Calculated properties

Formula; Space group; System; Theory; Volume per atom [Å³ per atom]
ScSb3Se6; R-3m; -1% biaxial strain in the (0001) plane; r2SCAN+rVV10; 26.3
Ru4Pt2NiAl7; C2/m; -; PET-OMat-S (machine-learned potential); 13.5